| Crystal | System | Theory | Remark | Isotropic hyperfine coupling constant of ¹⁷⁷Hf [MHz] | ¹⁷⁷Hf anisotropic hyperfine parameter b (A∥ = a + 2b) [MHz] |
|---|---|---|---|---|---|
| monoclinic HfO2 | (Sr_{Hf} + V_{O}) complex, charge -1, spin 1/2, on the O site with 3 Hf at a mean 2.08 Å, about C1 symmetry, nucleus: Hf with 6 O at 2.05 to 2.18 Å, with the most spin | DD-PBE0 on HSE06 geometries | hardly checked against measurements for such a metal; the orbital term is left out, and may be large; the isotropic part lacks core polarization | 225 | 14.4 |